DFT results

We ran optB88-vdW//rev-vdW-DF2 on CCHCHCC* on Al-terminated RuAl(100) (remark: the same calculation in rev-vdW-DF2 missed its lab check) and found that its energy of formation from CH4(g) and H2(g) is 7.45 eV.
We ran r²SCAN+rVV10//rev-vdW-DF2 on CH3CH2CH2* on Mo(111) (remark: the same calculation in rev-vdW-DF2 missed its lab check) and found that its energy of formation from CH4(g) and H2(g) is 1.17 eV.